First-principles data

InHCl (space group I4/mmm, no. 139)
functional: DD-r2SCANH
theoretical VBM–CBM gap: 4.54 eV

InSbSeTe2 (space group C2/m)
functional: HSE06+D3(BJ)
remark: doubtful: the gap is so narrow that the bands may be crossed or inverted
theoretical VBM–CBM gap: 0.13 eV